Computed values

According to HSE06, the H interstitial next to an Al atom occupying a Zr lattice site in monoclinic ZrO2 (charge -1, spin 1/2, about C1 symmetry, nucleus: Zr with 7 O at 2.08 to 2.41 Å, with the most spin) (remark: hardly checked against measurements for such a metal; this charge is never the stable one; much of the isotropic part may be the PAW potential's error; the isotropic part is numerically unsure by about 3 MHz; the orbital term is left out, and may be large; the isotropic part lacks core polarization) has a ⁹¹Zr principal hyperfine coupling constant of smallest magnitude of 43.9 MHz, a ⁹¹Zr principal hyperfine coupling constant of intermediate magnitude of 66.7 MHz and an A(⁹¹Zr) principal value (largest in magnitude) of 84.9 MHz.